Computed values

Formula; Space group; Case; Theory; Remark; Result; experimental value
TiZnRhGa; I-4m2; -; PBEsol+DMFT; -; "largest persistent d-electron local moment in the paramagnet 0.052 μB; largest instantaneous d-shell magnetic moment 1.630 μB; quasi-particle mass in units of the bare band mass 1.139"; -
YAlN2; P3m1, #156; -; vdW-DF-cx; -; theoretical energy gap 1.79 eV; -
CaSrICl3; R3m, #160; -; GGA-PBEsol; -; low-frequency dielectric constant 8.2; -
VZn2Ga; P4/mmm, #123; -; vdW-DF2; without LO-TO splitting; highest optical phonon frequency at Γ 220 cm⁻¹; -
Rb2PtH4; I4/mmm, #139; on the lattice of K2PtH4; HSE; -; theoretical direct band gap 3.933 eV; -
PtSeTe; P-3m1; -; r²SCAN+rVV10; -; lowest zone-center optical phonon frequency (negative if imaginary) 36.05 cm⁻¹; -
BaLaAuGa; F-43m; -; GGA-PBEsol; -; K0 49 GPa; -
Ga2At3; I41/amd, #141; +1.5% biaxial strain in the (110) plane; SCAN+rVV10; -; "strain-induced change in total energy 0.995 meV atom⁻¹; mean in-plane stress (negative in compression) 0.427 GPa"; -
Na2YScSeS3; Pm, #6; -; HSE; -; theoretical energy gap 2.76 eV; -
manganese (Mn); R-3m, #166; at 5 GPa; GGA-PBEsol; without LO-TO splitting; highest optical phonon frequency at Γ 305 cm⁻¹; -
BaSrAuSb; F-43m, #216; -; LDA; -; effective mass of electrons 0.12 mₑ; -
Ba2BiI; R-3m, #166; -; r²SCAN; -; "theoretical density 5.352 g cm⁻³; ⟨dNN⟩ 3.552 Å; cell parameter a 5.136 Å; cell length c 24.88 Å; mean Ba-site bond distance (CN = 6) 3.624 Å"; -
ordered GaP0.2As0.8; I-4m2, #119; -; LDA; -; theoretical energy gap 0.46 eV; GaP0.2As0.8 (alloy, F-43m): band gap = 1.65 eV (300 K, direct, electroreflectance)
Ti2Fe3P2; R3m, #160; -; HSE; -; formation energy per atom -0.36 eV per atom; -
Ru3InSi2; P4/mmm, #123; -; r²SCAN; -; formation energy per atom -0.47 eV per atom; -
ZrVAl2; P4/mmm; -; WC; -; density of electronic states g(E) within roughly 0.2 eV on either side of the Fermi level 0.701 states/eV per atom; -